Simulation summary

Ca$_2$MnAsN in P4/mmm by a learned potential, on slabs that it relaxed and DFT didn't -> mean surface energy γ of the equilibrium morphology (slabs relaxed by ML force field, not by DFT) 1.03 J/m2, area fraction of the dominant facet family in the Wulff shape (MLIP-relaxed slabs, no DFT relaxation) 43 %, Wulff shape flatness (MLIP-relaxed slabs, no DFT relaxation) 1, Wulff shape elongation (MLIP-relaxed slabs, no DFT relaxation) 1.11, sphericity of the equilibrium crystal shape from slabs relaxed with a machine-learning potential rather than DFT 0.93
NaW2N3 in P63/mmc by DFT-r2SCAN -> volume 10.5 Å^3/atom